First-principles data

1. Ru (Fm-3m), Cr on Ru's site at the intrinsic stacking fault on (111): DFT (r2SCAN) net atomic charge of Cr from Bader analysis, site nearest the fault plane 0.85 e, distance between chromium and its closest atom, for Cr on the site nearest the fault plane 2.591 angstrom, Q_Bader(Cr), far from the fault 0.87 e, Cr nearest-neighbour distance far from the fault plane 2.678 angstrom, ΔV_rel at a site remote from the fault plane -0.5 Å3
2. WC (P-6m2), Cr migration by the vacancy mechanism, on W's site, paired with a vacancy of W: DFT (r2SCAN) QTAIM (Bader) net atomic charge of Cr at the saddle point 1.21 e, transition-state chromium magnetic moment 1.24 Bohr magnetons, transition-state relaxation volume -2.6 Å3, shortest Cr-C interatomic distance at the saddle point 2.15 angstrom
3. hexagonal AlTi2N (No. 194), Cr(Ti): DFT (r2SCAN) partial charge on chromium from Bader analysis 0.62 e, local magnetic moment on Cr 2.35 Bohr magnetons, relaxation volume ΔV_rel -3.0 Å3, minimum Cr-N distance 2.07 angstrom